Simulation summary

gas-phase reaction SbH2(NHtBu) → SbH2 + NHtBu / PBE0-D3(BJ) / r(Sb-N), leaving ligand, reactant geometry: 2.027 Å / total Wiberg-Mayer bond order to the leaving ligand: 0.91 / inverse compliance constant of the breaking bond: 251 N/m / net charge on the dissociating ligand in the undissociated reactant from Bader analysis: -0.50 e / vertical electronic dissociation energy (unrelaxed fragments): 242 kJ mol⁻¹